DFT results

| formula | symmetry | functional | mean Fermi velocity [10⁵ m/s] |
|---|---|---|---|
| NiAg₃ | P4/mmm, no. 123 | DFT-LDA | 5.529 |